Calculations on SrMgZn2Ga (Imm2) with r2SCAN meta-GGA yield a ΔH_f of -0.29 eV/atom.

Calculations on Sn₅Ge₄C₃ (No. 156) with PET-OMAD-S (machine-learned potential) yield a ΔH_f of 0.49 eV/atom.